DD-r²SCAN run on β-Ga2O3 (C2/m), As on O's site, on the O site with 4 Ga neighbours at a mean 2.01 Å, net spin 0 μB at charge +5 and 1 μB at charge +4 (remark: it has rearranged away from the named sites; the same atoms are lower as another defect; one charge is never the lowest (negative U); an unsure charge correction; the host also self-traps holes; such values missed their lab check) finished: free-to-bound emission linewidth at 0 K (hole capture in charge state +4) = 0.58 eV
DFT-r2SCAN run on HfO2 (Pca21), Ti on Hf's site, net spin 1 μB at charge -1 and 2 μB at charge -2 (remark: such values missed their lab check) finished: free-to-bound emission linewidth at 0 K (hole capture in charge state -2) = 0.53 eV
DFT-r2SCAN run on β-Si3N4, Se dopant on a N site, N site surrounded by 3 Si atoms averaging 1.74 Å away, m_tot(q = -1) = 0 μB, m_tot(q = -2) = 1 μB, q = -1 not in its ground-state configuration (remark: it has rearranged away from the named sites; one charge is never the lowest (negative U); such values missed their lab check) finished: free-to-bound emission linewidth at 0 K (hole capture in charge state -2) = 0.45 eV
DFT-r2SCAN run on wurtzite AlN (P63mc), N on the Al site, M_tot = 0 μ_B at q = 0, M_tot = 1 μ_B at q = -1, metastable state at q = 0 (remark: a lower electronic state was found; such values missed their lab check) finished: emission bandwidth at 0 K for electron capture by a center of charge 0 = 0.51 eV, free-to-bound emission linewidth at 0 K (hole capture in charge state -1) = 0.51 eV
DFT-HSE06 run on α-Al2O3 (R-3c), P on O's site, net spin 0 μB at charge +1 and 1 μB at charge 0 (remark: a lower electronic state was found; such values missed their lab check) finished: emission bandwidth at 0 K for electron capture by a center of charge +1 = 0.81 eV, free-to-bound emission linewidth at 0 K (hole capture in charge state 0) = 0.55 eV
DFT-HSE06 run on zinc-blende SiGe (F-43m), C on Si's site next to a vacancy of Si, an ordered alloy, net spin 0 μB at charge 0 and 1 μB at charge -1 (remark: the same atoms are lower as another defect; the spin is unsure; such values missed their lab check) finished: emission bandwidth at 0 K for electron capture by a center of charge 0 = 0.07 eV
DD-r²SCAN run on quartz (SiO2) (P3221), C dopant on an O site, M_tot = 1 μ_B at q = +1, M_tot = 2 μ_B at q = 0, metastable state at q = +1 (remark: one charge is never the lowest (negative U); such values missed their lab check) finished: emission bandwidth at 0 K for electron capture by a center of charge +1 = 0.69 eV, free-to-bound emission linewidth at 0 K (hole capture in charge state 0) = 0.65 eV
DFT-r2SCAN run on 4H-SiC, Nb dopant on a Si site, Si(k) site, total magnetization 0 μ_B (q = +1) and 1 μ_B (q = 0) (remark: such values missed their lab check) finished: emission bandwidth at 0 K for electron capture by a center of charge +1 = 0.32 eV, free-to-bound emission linewidth at 0 K (hole capture in charge state 0) = 0.35 eV
DFT-r2SCAN run on wurtzite GaN (P63mc), Sn dopant on a Ga site adjacent to a Ga vacancy, net magnetization 3 μB (q = +1), 2 μB (q = 0) (remark: the spin is unsure; such values missed their lab check) finished: emission bandwidth at 0 K for electron capture by a center of charge +1 = 0.31 eV
DD-r²SCAN run on C (Fd-3m), substitutional Cu, net magnetization 2 μB (q = +1), 3 μB (q = 0) (remark: the spin is unsure; such values missed their lab check) finished: emission bandwidth at 0 K for electron capture by a center of charge +1 = 0.20 eV, free-to-bound emission linewidth at 0 K (hole capture in charge state 0) = 0.21 eV
DFT-HSE06 run on cubic GaP, Au dopant on a Ga site, net magnetization 1 μB (q = -1), 0 μB (q = -2) (remark: such values missed their lab check) finished: emission bandwidth at 0 K for electron capture by a center of charge -1 = 0.13 eV, free-to-bound emission linewidth at 0 K (hole capture in charge state -2) = 0.13 eV
DFT-r2SCAN run on baddeleyite (ZrO2), Ru dopant on a Zr site, net magnetization 2 μB (q = 0), 1 μB (q = -1) (remark: the host also self-traps holes; such values missed their lab check) finished: free-to-bound emission linewidth at 0 K (hole capture in charge state -1) = 0.50 eV
DFT-HSE06 run on diamond cubic Si (Fd-3m), Sc interstitial defect, net magnetization 1 μB (q = +2), 2 μB (q = +1) (remark: the spin is unsure; such values missed their lab check) finished: emission bandwidth at 0 K for electron capture by a center of charge +2 = 0.09 eV, free-to-bound emission linewidth at 0 K (hole capture in charge state +1) = 0.09 eV
HISS run on HfZrO4 (Pc), O vacancy, O site, 2 Hf + 1 Zr neighbours at a mean 2.11 Å, net moment 0 μB at charge +2 and 1 μB at charge +1 (remark: such values missed their lab check) finished: emission bandwidth at 0 K for electron capture by a center of charge +2 = 0.51 eV
DD-r²SCAN run on Ge-I, substitutional Hg, net magnetization 1 μB (q = -1), 0 μB (q = -2) (remark: such values missed their lab check) finished: emission bandwidth at 0 K for electron capture by a center of charge -1 = 0.06 eV, free-to-bound emission linewidth at 0 K (hole capture in charge state -2) = 0.05 eV
DFT-HSE06 run on A-La2O3, H interstitial defect, M_tot = 1 μ_B at q = 0, M_tot = 0 μ_B at q = -1, metastable state at q = 0 (remark: one charge is never the lowest (negative U); such values missed their lab check) finished: emission bandwidth at 0 K for electron capture by a center of charge 0 = 0.51 eV